{"formula": "slab of Ge(100)-(2×1) with one SH and one H bonded to every dimer, SH lining one side of the row and H the other", "case": "etch step (*Ge)2(*GeH)Ge(SH) + HF(g) → (*Ge)2(*GeH)GeF + H2S(g) (HF replacing SH), the Ge atom with initial neighbours S 2.27 Å, Ge 2.45 Å, Ge 2.46 Å, Ge 2.51 Å, cleaving its 2.27 Å bond, 1.28 nm² slab cell", "xc": "rev-vdW-DF2//r2SCAN+rVV10", "remark": "not checked against measurements", "adsorption energy before reaction (negative if bound) [eV]": -0.45, "reaction energy (from the separated reactants to the separated products) [eV]": 0.19, "reaction energy (from the separated reactants to the adsorbed products, before desorption) [eV]": -0.07, "desorption energy of the gaseous product [eV]": 0.26}
{"formula": "organosilicate glass (SiCOH) with one methyl group to each Si (modelled as Si22C22O33H66)", "case": "reaction Si-CH3 + H2S → Si-SH + CH4 of one molecule with one Si-CH3 bond, at one 1.84 Å bond picked for a low transition state, with the attacked Si bonded to 3 O and 1 C, and the leaving C to 3 H and 1 Si at angles of 111°, 111° and 112° to the bond", "xc": "r2SCAN+rVV10", "remark": "this method missed its lab check on reaction energies; the glass is a bond-switching model", "reaction energy (from the free gas and the empty glass, with the by-product removed to the gas, negative if favourable) [eV]": -0.69}
{"formula": "O4SiZr", "sg": "I41/amd, tetragonal", "case": "complex of a substitutional F impurity at the O site and the Si vacancy (FO–VSi), most stable geometry for each charge state", "xc": "hybrid DFT (HSE06)", "remark": "the supercell may bias an open shell's anisotropy; not checked against measurements", "lowest principal value of the elastic dipole (positive if it expands the crystal) (charge 0) [eV]": 0.5, "middle principal value of the elastic dipole (positive if it expands the crystal) (charge 0) [eV]": 4.5, "highest principal value of the elastic dipole (positive if it expands the crystal) (charge 0) [eV]": 9.2}
{"formula": "the aqueous cleavage of the Si-C bond of Si(OH)-CH2 at a corner of the cage Si4(CH2)6, whose other corners bear H (a cluster model of SiC) by water", "case": "3 further explicit waters, in pure water, dissociative path", "xc": "ωB97M-V/C-PCM//B3LYP-D4", "remark": "this method missed its lab check; no saddle was found, so a constrained structure stands in for it", "Gibbs energy of the second transition state relative to the separated reactants (Si-O forms, 25 °C) [kJ/mol]": 115.7}
{"formula": "InP", "case": "complex of a substitutional N impurity at the P site and a substitutional Si impurity at the In site (NP–SiIn), charge +1, C3v symmetry, local vibrational mode: the highest of 6, mainly a stretch of Si-N", "xc": "HSE06 at r2SCAN's lattice", "harmonic wavenumber (64-site cell, one k-point) [cm-1]": 641}
{"formula": "gaseous MnMe(CO)3", "case": "name: tricarbonyl(methyl)manganese", "xc": "binary-encounter-Bethe (BEB) theory on Hartree-Fock orbitals with an ωB97M-V threshold", "remark": "not checked against measurements; a ground state's spin is unsure", "total electron-impact ionization cross section at 10 eV [Å²]": 0.181}
{"formula": "an O vacancy with added N near the interface of amorphous Al2O3 on amorphous InGaZnO4", "case": "0.6 Å into the amorphous Al2O3 from interface 1", "xc": "TASK", "remark": "one site in one model; the passivant doesn't stay bonded at the defect; includes a wider rearrangement of the stack; an unsure charge correction; its depth differs with its charge; the same calculation in HSE06 missed its lab check", "transition level above valence band of amorphous InGaZnO4 (+5/-1) [eV]": 0.90}
{"formula": "bilayer of GaSe-type GaInS2 (S-Ga-In-S from the bottom) on PtSe2 in AbC CbbC stacking", "case": "stacking notation starts at the bottom, capitals mark anions, common in-plane lattice imposed on the layers", "xc": "optB86b-vdW", "remark": "not checked against measurements; sensitive to the choice of valence shells", "energy relative to AbC AccA stacking [meV per unit cell]": 86.53, "interlayer spacing between the facing atomic planes [Å]": 3.750}
{"formula": "CdMg3Te4", "sg": "P-43m, cubic", "case": "substitutional As impurity at the Cd site (AsCd), ordered phase of the alloy", "xc": "DD-RSH-CAM", "remark": "a charge may not be stable; a further charge may be stable", "lowest stable charge [e]": -3}
{"formula": "formation of [ReO3(C6H5O2)(H2O)] and H2O from [ReO3(OH)(H2O)] and C6H6O2 in aqueous solution", "case": "ligand, in any protonation state: catecholate", "xc": "ωB97M-V/C-PCM//B3LYP-D4 with no outer waters", "remark": "not checked against measurements, and ωB97M-V/SMD's mean absolute error on binding constants is 9.3 log units", "log10 of the equilibrium constant at 25 °C": -1.7}
{"formula": "dissociation of adsorbed SiCl4 into SiCl3* and Cl* on the Co/Si-terminated (100) surface of CoSi at an EtCp precoverage of 1.9 nm⁻²", "case": "surface cell area 1.56 nm²", "xc": "harmonic transition-state theory on RPBE//rev-vdW-DF2", "remark": "any barrier to entering the layer is left out; DFT didn't follow the whole path; may be too fast, as any rise to the separated fragments isn't counted", "log10 of the reaction probability per collision from the gas (300 °C, if the layer doesn't block it)": -14.8}
{"formula": "a-InGaZnO4 cooled at a rate of 3 × 10¹² K/s", "case": "Ga atom (bonded to 4 O; 3.78 Å from the defect) at an O vacancy (charge 0; the missing O was bonded to 2 In and 1 Ga; nearest metals In at 1.4 Å, In at 2.3 Å, Ga at 2.4 Å, In at 3.1 Å and Zn at 3.2 Å)", "xc": "DFT (r2SCAN)", "remark": "not checked against measurements; a learned potential made the glass; with the core hole its sign may differ", "initial-state Ga 1s binding-energy shift (relative to its element's mean in the defect-free film) [eV]": 0.27, "initial-state Ga 1s binding-energy shift (relative to the same atom without the defect) [eV]": 0.13}
{"formula": "substitutional Zn on an Si site near the amorphous SiO2/amorphous InGaZnO4 interface", "case": "at a depth of 5.7 Å in amorphous SiO2 from interface 2, 4-fold coordinated by O", "xc": "HISS", "remark": "one site in one model; a metastable level in HSE06; involves a charge at which the stack's own anions bond to each other; the same calculation in HSE06 missed its lab check", "transition level above valence band of amorphous InGaZnO4 (0/-1) [eV]": 2.69}
{"formula": "HfO4Zr", "sg": "Pc, monoclinic", "case": "complex of a substitutional La impurity at the Zr site and the O vacancy (LaZr–VO), O site, 1 Hf + 2 Zr neighbours at a mean 2.11 Å, net moment 1 μB at charge 0 and 0 μB at charge -1", "xc": "hybrid DFT (HSE06)", "remark": "such barriers missed their lab check, and real ones can be far lower", "classical capture barrier from the configuration-coordinate curves (electron capture at charge 0) [eV]": 0.02, "Marcus capture barrier (electron capture at charge 0) [eV]": 0.02}
{"formula": "In-Ga-Zn oxide (amorphous, 3:1:1 metal atomic ratio)", "case": "O atom (bonded to 3 Ga at 1.85 to 1.99 Å), non-defective cell, melt-quench realization 7", "xc": "HSE06 on r2SCAN geometries", "remark": "such values missed their lab check; a learned potential made the glass", "quadrupole coupling C_Q of ¹⁷O [MHz]": 5.26}
{"formula": "polar orthorhombic (Pca21) HfO2 with Y on 12.5% of the cation sites and compensating vacancies on 3.12% of the O sites", "case": "in-plane cell vectors of the polar phase's (001) plane scaled by -2% biaxial strain, own orientation of lowest energy, one special quasi-random Hf28Y4O62 cell", "xc": "r2SCAN+rVV10", "effective coordination number of Y": 6.8, "mean bond length of Y [Å]": 2.282, "effective coordination number of Hf": 6.5, "mean bond length of Hf [Å]": 2.119, "effective coordination number of O": 3.4, "mean bond length of O [Å]": 2.131}